Simulation summary

Task: estimate the RPBE//rev-vdW-DF2 result for the elementary step *AlH(acac) → *AlH + *acac on the Al/Ru termination of RuAl(110) (acac: acetylacetonate) (remark: this method puts whole depositions too far uphill).
Answer: reaction energy relative to isolated adsorbed species, without coadsorbate interactions 1.96 eV

Task: estimate the PBEsol ΔSCF on r²SCAN+rVV10 geometries result for a surface Si atom (bonded to 3 N, and to S of the adsorbate; 0.3 Å above the adsorbate-free surface's top heavy atom) beside intact adsorbed EtSH on clean (101̄0) surface of β-Si₃N₄ (coverage 0.76 per nm²) (remark: its lab check passed, but had no case like this).
Answer: Si 2p3/2 binding energy (referenced to the vacuum level of the adsorbate-free surface, calibrated to one measured line) 107.90 eV and ΔBE(Si 2p3/2) vs. the substrate peak 0.63 eV

Task: estimate the rev-vdW-DF2 result for SiH₂I on Si-terminated CoSi₂(111) with 1.8 preadsorbed PF₃ per nm² (1.12 nm² cell) (remark: this method missed its lab check on clean surfaces).
Answer: reaction energy to form it from the gases SiH₄, HI and H₂ -1.78 eV and shift in adsorption energy vs. the clean surface (positive if weaker) 0.02 eV

Q: What does DD-PBE0 on r²SCAN geometries give for interstitial Rh in amorphous AlN (mean over cells' lowest sites) (remark: not checked against measurements; a learned potential made the glass)?
A: The E(0/+1) - E_VBM is 1.88 eV and the E(-1/0) - E_VBM is 2.16 eV.